| compound | case | functional | remark | surface segregation energy from a substitutional site in bulk Ru, solute left at its as-cleaved site (negative if bound) [eV] |
|---|---|---|---|---|
| hafnium at the (112̄1)[11̄00] symmetric tilt grain boundary in hcp ruthenium | 0.84 nm² per solute atom | r2SCAN meta-GGA | not checked against measurements; the host has moments that may be an artifact | -1.11 |